Calculated properties

| crystal | space group | system | functional | electron affinity [eV] |
|---|---|---|---|---|
| SnHf2S6 | C2/m | two-dimensional structure, number of layers: 2 | LDA | 5.85 |